DFT results

According to PBE0-D3(BJ), the gas-phase reaction Mn(iPr-fmd)2 → Mn(iPr-fmd) + iPr-fmd (iPr-fmd: N,N'-diisopropylformamidinato) has a Mn-N distance to the leaving ligand in the reactant of 2.112 Å, a total Wiberg-Mayer bond order to the leaving ligand of 0.62, a Bader charge on the leaving ligand in the reactant of -0.71 e and an electronic dissociation energy to unrelaxed fragments of 403 kJ/mol.

At the PBE0-D3(BJ) level, the gas-phase reaction Mn(triaz)2 → Mn(triaz) + triaz (triaz: 1,3-diisopropyltriazenido) shows a Mn-N distance to the leaving ligand in the reactant of 2.100 Å, a total Wiberg-Mayer bond order to the leaving ligand of 0.67, a Bader charge on the leaving ligand in the reactant of -0.70 e and an electronic dissociation energy to unrelaxed fragments of 407 kJ/mol.